Calculated properties

With r²SCAN, we obtain for an O atom (neighbours Ga at 1.81 Å (which has 4 O), In at 2.06 Å (5 O), In at 2.14 Å (5 O); 2.72 Å from the defect) at interstitial H (charge -1; as H on metal; nearest metals In at 1.8 Å, In at 2.0 Å, Ga at 3.0 Å, Ga at 3.0 Å and In at 3.1 Å) in InGaZnO4 in the amorphous phase (remark: not checked against measurements; a learned potential made the glass; usually not the lowest form at this charge; includes a lasting rearrangement of the glass; without the cell's charged background, about 0.2 eV higher per unit of positive charge; with the core hole its sign may differ) an initial-state O 1s binding-energy shift (relative to its element's mean in the defect-free film) of -0.47 eV and an initial-state O 1s binding-energy shift (relative to the same atom without the defect) of -0.46 eV.